First-principles data

| Crystal | Space group | System | Functional | Remark | Result |
|---|---|---|---|---|---|
| IrSi | Pnma | vacancy-assisted germanium migration, on Si's site, paired with a vacancy of Si, axes b < a < c | PBEsol on r²SCAN geometries | not checked against measurements; activation energies built on it missed their lab check | energy barrier for migration parallel to [010] 1.32 eV; upper bound on the migration barrier for three-dimensional diffusion 2.03 eV; highest transition-state energy among the impurity hops, referenced to the ground-state impurity–vacancy complex 1.06 eV |
| HfO2 | Pca21 | complex formed by zirconium at the hafnium position and titanium at the hafnium position, charge -2, spin 1, about C1 symmetry, nucleus: Zr with 7 O at 2.03 to 2.35 Å, part of the defect, 3.67 Å from the atom with the most spin | PBEsol on HSE06 geometries | hardly checked against measurements for such a metal; the electron may be partly the host's own; the isotropic part lacks core polarization | ⁹¹Zr anisotropic hyperfine coupling constant b (A∥ = a + 2b) -0.39 MHz |
| abstraction reaction Si(CH3)4 + NH2 → Si(CH2)(CH3)3 + NH3 in the gas phase | - | - | r²SCAN-D4//ωB97X-D3(BJ) | - | enthalpy of reaction at 298 K -24.3 kJ/mol |
| normal spinel Al2MgO4 | - | niobium at the magnesium position | HSE06 | less sure for a partly filled d or f shell; the host's gap may be too narrow | (+3/+2) defect level above the top of the valence band 3.00 eV; (+3/+2) defect level below the bottom of the conduction band 4.18 eV; (+2/+1) defect level above the top of the valence band 3.81 eV; (+2/+1) defect level below the bottom of the conduction band 3.37 eV; (+1/0) defect level above the top of the valence band 6.07 eV; (+1/0) defect level below the bottom of the conduction band 1.11 eV |
| ligand-exchange pathway from RuHCl(CO)3 + SiH4 to RuH2(CO)3 + SiH3Cl in the gas phase | - | - | ωB97M-V//ωB97X-D3(BJ) | not checked against measurements | enthalpy of reaction at 298 K 4.4 kJ/mol; Gibbs free energy of the products relative to the reactants at 100 °C and 1 bar -1.6 kJ/mol; Gibbs free energy of the products relative to the reactants at 200 °C and 1 bar -3.6 kJ/mol; Gibbs free energy of the products relative to the reactants at 300 °C and 1 bar -5.7 kJ/mol; Gibbs free energy of the products relative to the reactants at 400 °C and 1 bar -7.9 kJ/mol |
| N diffusion along the coincidence interface of Cu(111) with bcc Ta(110) | - | matched at 14:10 surface cells, rotated by 10.2°, Ta strained by 3.1% and -2.7% | PBEsol | the same calculation in r2SCAN missed its lab check; an idealized interface; the defect probably lies lower away from the interface | Em(N_i) along [-101] 1.47 eV; Em(N_i) along [1-21] 1.47 eV |
| the aqueous equilibrium [TeO(OH)2(H2O)] + C3H4O4 ⇌ [Te(C3H3O4)(OH)3] + H2O | - | ligand, in any protonation state: malonate | PBE0-D3(BJ)/SMD//B3LYP-D4 with no outer waters | not checked against measurements, and ωB97M-V/SMD's mean absolute error on binding constants is 9.3 log units | base-10 logarithm of the equilibrium constant at 25 °C 6.1 |
| crystalline ZnSe (F-43m) containing 6.25 N_Se impurities per hundred Se sites (1.4×10²¹ cm⁻³) | - | periodic array of neutral dopants, at the undoped r2SCAN lattice, no spin-orbit coupling | LAK on r²SCAN geometries | the same calculation in HSE06 missed its lab check | calculated bandgap shift of the undoped host with the same number of holes and a uniform compensating background 0.025 eV; increase in the absorption threshold energy on adding the same number of holes to the undoped host in jellium 0.437 eV; optical effective mass for the same hole doping modelled by a uniform neutralising background instead of dopants 0.747 m_e; unscreened intraband plasma energy ħω_p of the undoped host cell charged with an equal number of holes in jellium 1.59 eV |
| amorphous In-Ga-Zn oxide (In:Ga:Zn = 3:2:1) | - | O atom (bonded to 3 In and 1 Zn; 2.62 Å from the defect) at interstitial H (charge +1; as a hydroxyl; nearest metals Ga at 2.2 Å, Ga at 2.4 Å, Zn at 2.5 Å, In at 3.0 Å and In at 3.0 Å) | HSE06 on r²SCAN geometries | such values missed their lab check; a learned potential made the glass | NQCC C_Q for ¹⁷O 2.34 MHz |
| Zn substituting for Si near the a-SiO2/a-InGaZnO4 interface | - | 1.0 Å into the amorphous SiO2 from interface 1, at a site bonded to 4 O | r2SCAN | one site in one model; a metastable level in HSE06; not converged with the cell's size; the same calculation in HSE06 missed its lab check | ε(0/-1) − E_VBM, a-InGaZnO4 0.22 eV; ε(-1/-2) − E_VBM, a-InGaZnO4 0.54 eV |
| alpha-Al2O3 | R-3c | complex formed by magnesium at the aluminum position and fluorine at the oxygen position, charge +1, spin 1/2, about C1 symmetry, nucleus: O with 3 Al at 1.88 to 2.08 Å and 1 Mg at 2.22 Å, with the most spin | HSE06 | HSE06, which gave the structure, may spread the hole too far | smallest-magnitude principal value of the ¹⁷O hyperfine tensor 59.4 MHz; ¹⁷O principal hyperfine coupling constant (middle by magnitude) 59.8 MHz; ¹⁷O principal hyperfine coupling constant (largest in magnitude) -269 MHz; core spin-polarisation contribution to A_iso(¹⁷O) 92.0 MHz |
| polar Pca2₁ phase of ZrO2 with 6.25 cat.% Ga and compensating vacancies on 1.56% of O sites | - | (001) film at -2% biaxial strain, one quasi-random Zr30Ga2O63 cell, uniform polarization reversal with the polar and spacer layers swapping roles | r2SCAN | not checked against measurements; probably an upper bound | polarization switching barrier 34.7 meV per formula unit |
| 4H-SiC | - | complex formed by fluorine at the carbon position and aluminum at the silicon position, 4H polytype, charge +1, spin 1/2, on the hexagonal site of Si and the quasi-cubic site of C, about Cs symmetry, nucleus: Al with 3 C at 1.93 to 1.95 Å and 1 F at 1.95 Å, part of the defect, 3.43 Å from the atom with the most spin | HSE06 | this charge is never the stable one | ²⁷Al quadrupolar coupling constant 27.4 MHz; EFG asymmetry parameter η 0.08; site spin magnetisation (Voronoi-cell integration) 0.023 electrons; spin-up minus spin-down s occupation in the atom's PAW sphere 0.001 electrons; site-projected net spin of p character (PAW sphere) 0.007 electrons |
| the transition state of the gas-phase protolysis SnCl2 + CH3C(O)OH → Sn(CH3C(O)O)Cl + HCl | - | singlet path | ωB97X-D3(BJ) | - | Sn-Cl distance (breaking bond) 2.99 Å; Mayer bond order (MBO) of the Sn–Cl bond being broken 0.26; H-O distance (breaking bond) 1.71 Å; Mayer bond order (MBO) of the H–O bond being broken 0.06; bond-forming Sn···O distance 2.14 Å; MBO(Sn···O) for the bond being formed 0.74 |
| ordered In0.25Al0.75As | P-43m | tin at the aluminum position, an ordered alloy | HSE06 | a lower state may be missing; a charge may not be stable; this method missed its lab check | (+1/0) defect level above the top of the valence band 1.94 eV; (+1/0) defect level below the bottom of the conduction band 0.21 eV; (0/−1) defect level above the top of the valence band 2.06 eV; (0/−1) defect level below the bottom of the conduction band 0.09 eV |
| W2C | P-31m | dissolved La, rich limits set by the pure elements or spontaneous vacancies, ignoring other compounds | RPBE on r²SCAN geometries | the same calculation in r2SCAN missed its lab check | equilibrium activation energy Q for diffusion via W vacancies in the W-rich limit, measured from its lowest-energy site 3.39 eV; Q (V_W mechanism, equilibrium, C-rich, from the most stable site) 3.34 eV |
| isolated W adatom on Mo(110) with 25% Pt in the top layer | - | - | transition-state theory on PBEsol with r²SCAN+rVV10's prefactor | not checked against measurements; the added element's arrangement is assumed; the prefactor is assumed, and may be tenfold off | kex per path, adatom ↔ surface atom (T = 25 °C) 2e-07 s⁻¹; kex per path, adatom ↔ surface atom (T = 100 °C) 0.0013 s⁻¹; kex per path, adatom ↔ surface atom (T = 250 °C) 30 s⁻¹; kex per path, adatom ↔ surface atom (T = 400 °C) 7900 s⁻¹ |
| amorphous Ga-Zn-O with Ga:Zn = 1:1 | - | Ga atom (neighbours O at 1.82, 1.83, 1.83 and 1.98 Å; nearest metal Ga at 3.00 Å; 4.38 Å from the defect) at an O vacancy with one H 3.2 Å away (charge 0; as H on metal; the missing O was bonded to 2 Ga and 1 Zn; the metals nearest to the vacant site are Ga at 1.6 Å, Zn at 1.7 Å, Zn at 2.6 Å, Ga at 3.1 Å and Ga at 3.2 Å) | r2SCAN | a learned potential made the glass; this form is never the stable one in HSE06 | s-like net spin within the atom's PAW radius 0.001 electrons; spin-up minus spin-down p occupancy of the atom's PAW sphere 0.002 electrons; nd↑ − nd↓ in the atom's PAW sphere 0.001 electrons |
| AlN(0001) surface precovered with 3/4 ML OH and 1/4 ML H2O atop Al, with 4.0 HCl per nm² then adsorbed | - | removal of one surface atom as NH3(g), 1.00 nm² cell | r²SCAN+rVV10 | not checked against measurements; a rebuilt layer, which a real surface needn't reach; an upper bound; the polar slab has an unscreened field; the starting surface has a lower form | removal energy at the easiest site found, with any ligands taken from the surface 2.60 eV |
| Si3≡C• adatom over a second-layer C near the polar-face SiO2/4H-SiC interface | - | 0.5 Å into the amorphous SiO2 from interface 1, the Si face, (0001), of 4H-SiC against SiO2, total charge 0, reaction: among the atoms of C• + H2O, a step that breaks Si-C and O-H and forms C-H | r²SCAN + harmonic transition-state theory | one path at one site in one model; a more direct path may be much lower; only H's modes are counted, with one too many at the saddle; no tunnelling; not checked against measurements | kr,H/kr,D at 125 °C 0.8; kr,H/kr,D at 400 °C 0.9 |
| Al | Fm-3m | P–vacancy complex, vacancies in equilibrium, under 1 bar each of PH3 and H2, if no compound forms | PBEsol on rescaled r²SCAN geometries | not checked against measurements; beyond the dilute limit, so only a formal value | log₁₀ solubility of P (P/host atomic ratio) at 100 °C -1.1; log₁₀ solubility of P (P/host atomic ratio) at 400 °C 0.6; log₁₀ solubility of P (P/host atomic ratio) at 800 °C 1.5 |
| O on N's site with added H near the interface of Al2SiO5 on GaN(0001) | - | 4.1 Å into the GaN from interface 1, the Ga face, (0001), of GaN against Al2SiO5 | HSE06 | one site in one model; its depth differs with its charge; not checked against measurements | reaction energy ΔE of passivation by atom exchange with H2 molecules, for a Fermi level in the middle of the GaN band gap (ΔE < 0 if exothermic) 0.63 eV |
| CH3O on Cp-precovered Ru(0001) (1.3 Cp/nm²) | - | 1.59 nm² cell | rev-vdW-DF2 | this method missed its lab check on clean surfaces | formation energy relative to CH4(g), H2O(g) and H2(g) 0.43 eV |
| step MoOCl4* + SiI3* → MoOCl3* + SiClI3* on the Si-terminated (10-11) facet of hexagonal MoSi2 | - | - | harmonic transition-state theory on rev-vdW-DF2 | this method missed its lab check on barriers; the surface itself rearranges; an adsorbate has partly split; the path may rise further; only an estimate, as no saddle converged; further bonds break past the saddle | log10 of the site-normalized forward rate constant in s⁻¹ at unit coverages, 200 °C -7.7; log10 of the site-normalized forward rate constant in s⁻¹ at unit coverages, 300 °C -4.2; log10 of the site-normalized forward rate constant in s⁻¹ at unit coverages, 400 °C -1.6 |
| Si(001)–SiO2 interface | - | added P atom (bonded to 4 Si at 2.33 to 2.36 Å; 3.7 Å into the Si from the interface) at P on Si's site with added H (charge +2; 2.7 Å into the Si from the interface) in a stack | r²SCAN ΔSCF on HSE06 geometries | atoms' shifts narrowly missed their lab check; one small model of the interface | P 2p3/2 peak position in binding energy (zero at the Si VBM, one-point experimental calibration) 130.62 eV |
| wurtzite GaN | P63mc | Fe on Ga's site next to interstitial Be, charge +2, Cs symmetry, local vibrational mode: the 5th highest of 5, in a phonon gap | r2SCAN | its lab check passed, but had no case like this | harmonic wavenumber 454 cm⁻¹ |
| amorphous In-Zn oxide (In:Zn = 1:3) | - | O atom (bonded to 1 In and 3 Zn at 1.96 to 2.47 Å), defect-free, quenched sample 5 | HSE06 on r²SCAN geometries | such values missed their lab check; a learned potential made the glass | NQCC C_Q for ¹⁷O -2.32 MHz |
| α-cristobalite SiO2(101) with 4.9 single silanols per nm² | - | band of the O-H stretch of hydrogen-bonded OH bonded to Hf and Si (one mode per cell) at the reacting site after the step O-Hf(C5H5)(OH)2* + H2O → O-Hf(OH)3* + CpH (earlier: HfCp(NMe2)3 binds at O-H and loses NMe2 as HNMe2, then H2O replaces the grafted group's NMe2 with OH, releasing HNMe2 (twice)), 1.6 nm² cell | r²SCAN+rVV10 | not checked against measurements; the product may have lower forms | infrared intensity per cell for polarization perpendicular to the surface 150 km/mol |
| aqueous cleavage of the Si-Si bond of SiF3-SiH2BH3⁻ (a cluster model of boron-doped silicon) by HF2⁻ | - | 3 further explicit waters, etchant at 1 mol/L | LC-ωPBE-D3(BJ)/SMD//B3LYP-D4 | this method missed its lab check; continuum solvation is poor at so high a charge | Gibbs free energy of the reactant complex relative to the separated reactants at 25 °C 36.1 kJ/mol; relative free energy of the product complex (PC) at 25 °C, with the sum of the isolated reactants set to zero -113.1 kJ/mol |
| CH3N(C)CHCH(O)N(CH3)CH3(a) → CH3N(C)CHCH(O)N(CH2)CH3(a) + H(a) on the Co(0001) facet | - | - | harmonic transition-state theory on rev-vdW-DF2 | this method missed its lab check on barriers | 200 °C forward rate constant, log10(k/s⁻¹) 4.2; 300 °C forward rate constant, log10(k/s⁻¹) 5.8; 400 °C forward rate constant, log10(k/s⁻¹) 6.9; base-10 logarithm of the per-site reverse rate constant in s⁻¹ at 300 °C and unit coverages 4.7 |
| aqueous SiF3-OSi(OH)3 + HF reaction (Si–O cleavage, SiO2 cluster model) | - | 1 further explicit water, etchant at 1 mol/L, associative path | PBE0-D3(BJ)/SMD//B3LYP-D4 | this method missed its lab check | Gibbs free energy of the reactant complex relative to the separated reactants at 25 °C 21.3 kJ/mol; G(TS1) − G(separated reactants) for Si–F bond formation with H transfer at 25 °C 33.8 kJ/mol; free energy of intermediate 1 (adduct) at 25 °C with respect to the separated reactants 23.4 kJ/mol; free energy of the hydrogen-transfer transition state TS2 with respect to the isolated reactants at 25 °C 28.9 kJ/mol; relative free energy of the product complex (PC) at 25 °C, with the sum of the isolated reactants set to zero 31.5 kJ/mol |
| an O vacancy near the interface of HfSiO4 on Si(001) | - | 4.4 Å into the amorphous HfSiO4 from interface 2, the lower (001) face of Si against HfSiO4, at a site bonded to 1 Hf + 2 Si, Fermi level at the VBM of Si, against O2 molecules | r2SCAN | one site in one model; includes a wider rearrangement of the stack; not converged with the cell's size; not checked against measurements | ΔHf (q = 0) 5.26 eV |